First-principles data

With SevenNet-l3i5+D3(BJ) (machine-learned potential), we obtain for a neutral missing Cu atom (VCu) in Cu2LiCsBr4 in I222 (vs. pure elements, 32 atoms/cell) an energy of formation of -0.5 eV. Calculations on NaHF2 (001) in Pnnm (5.2 Å thick) with SCAN yield a calculated lowest direct bandgap of 7.253 eV. Calculations on a thin (001)-oriented layer of Nb2HfGe (thickness t ≈ 8 Å (ordered-cell indices), Zr substitution at the outermost Nb sites) with vdW-DF-C09 yield a workfunction of 3.5 eV. With PBEsol, we obtain for Ba substituting for Ce in KCeS2 in R-3m (1 in 7) a calculated largest gap near E_F of 2.036 eV and a calculated E_gap (HOMO-LUMO) of 0.000 eV. With r²SCAN, we obtain for a Ga atom occupying a B lattice site (GaB) (9-fold site) in Nb2HfB4 in Immm (site fraction 1/20) an energy of substitution of 2.4 eV. Calculations on Mg5SrSeS5 in P1 with LDA (remark: doubtful) yield a CBM effective mass of 0.41 m₀. Calculations on IrBaAs2 (001) in Cmcm (6.8 Å thick) with HSE06 yield a workfunction of 3.3 eV. With PET-OMat-S (machine-learned potential), we obtain for SnGe2 (110) in Imma (hydrogen-terminated film, 8.0 Å thick) a surface energy referenced to the bulk and molecular H2 of 0.306 J m-2.